DFT results

LDA gives ordered Mo0.75W0.25Se2 (Pmm2) (-1.5% equibiaxial strain in (010)) a directionally averaged hole effective mass (harmonic mean) of 1.021 m_0.

PBE predicts that NiAg (R-3m) (uniaxial strain ε = +1.5% along [0001]) has a volume per atom of 14.5 A^3/atom.

LDA gives SnPtS4 (P2/m) an electron band mass of 0.51 m_0.

PBE gives Sc4AlGaN6 (C2/m) a density ρ of 4.669 g/cc, a mean NN distance of 2.176 Å, a unit-cell edge length a of 16.06 Å, a unit-cell edge length b of 3.130 Å, a c lattice constant of 5.421 Å and a conventional unit-cell parameter β of 109.7 degrees.